Simulation summary

Compound; Symmetry; Case; Functional; Remark; Result
HfGeZrTiO8; I-4; -; hybrid DFT (HSE06); -; calculated smallest direct gap 5.148 eV
rhombohedral GaIn2ScO6; R3, rhombohedral; -; DFT-LDA; -; calculated band gap 2.57 eV
trigonal MnAlLaO5; P3_1, trigonal; -; PBE+U; -; formation energy -2.88 eV per atom
orthorhombic CoEuO2; Pbam, orthorhombic; -; PBE+U; -; formation energy -2.08 eV per atom
trigonal MnCdTe2; P3m1, trigonal; -; PET-OMat-S (machine-learned potential); not the ground state; volume 34.1 Å³ per atom
tetragonal BVO4; I-4, tetragonal; +0.8% uniaxial strain along [110]; DFT (r2SCAN); -; hole mass (harmonic mean over directions) 2.202 m_e
hexagonal HfTa2N3; P-6m2, hexagonal; -; DFT (PBEsol); -; formation energy -1.25 eV per atom
trigonal NbSeTe; P-3m1, trigonal; -; PBE+D3(BJ); -; lowest optical phonon at the zone centre (negative if imaginary) 23.27 cm⁻¹
MgSnO2; P4/nmm; -; HSE06@PBE; -; calculated smallest direct gap 2.389 eV
YIn2N3; Immm; -; PET-OMat-S (machine-learned potential); -; volume 13.6 Å³ per atom
hexagonal TaGaC2; P6_3mc, hexagonal; -; DFT (PBEsol); -; formation energy 0.32 eV per atom
orthorhombic ordered Ge0.5Si0.5O2; Cmmm, orthorhombic; +1.6% biaxial strain in the (001) plane; DFT (PBEsol); -; volume 8.8 Å³ per atom
orthorhombic MgHg2Te3; Imm2, orthorhombic; -; PET-OMat-S (machine-learned potential); -; volume 36.0 Å³ per atom
monoclinic ordered Sn0.5Si2.5C; Cm, monoclinic; -1.5% biaxial strain in the (001) plane; DFT (r2SCAN); -; "density of states within about 0.2 eV of the Fermi level 0.064 states/eV per atom; energy relative to the unstrained cell 5.984 meV/atom; mean in-plane stress, positive in tension -3.877 GPa"
monoclinic VTaS5; Pm, monoclinic; at 5 GPa; DFT (PBEsol); -; "longest distance from S to its first shell of neighbours 2.370 Å; change in volume -10.12 %"
tetragonal ordered W0.5Mo0.5O3; P4/n, tetragonal; +1.5% biaxial strain in the (001) plane, other dimensions held; TPSS; -; "energy relative to the unstrained cell 1.305 meV/atom; mean in-plane stress, positive in tension 2.978 GPa"